the reaction HCOOH* → HCO* + OH* on Ru(0001) precovered with 5.9 Cl per nm², 1.02 nm² cell / harmonic transition-state theory on rev-vdW-DF2 (remark: this method missed its lab check on clean surfaces' barriers; the barrier may be too high, as the path starts above the reactants' lowest state; any barrier to entering the layer is left out) / log10 of the probability of reaction per impinging gas molecule at 300 °C, provided the layer does not block it: -5.3